DFT results

crystal, space group, case, functional, dNN(C–Se) at q = +1 [angstrom], off-center displacement of C (charge state +1) [angstrom], dNN(C–Se) at q = -1 [angstrom], off-center displacement of C (charge state -1) [angstrom], dNN(C–Se) at q = -2 [angstrom], off-center displacement of C (charge state -2) [angstrom]
tetragonal ordered Mg₀.₅Zn₀.₅Se, "P4̄m2, #115", "C substitutional on Zn, an ordered alloy", r2SCAN+rVV10, 2.00, 0.35, 1.99, 1.68, 1.88, 1.98